First-principles data

| Crystal | Space group | Method | Volume [Å³ per atom] |
|---|---|---|---|
| Hf2Mn2N | Cmmm, #65 | DFT (PBEsol) | 13.6 |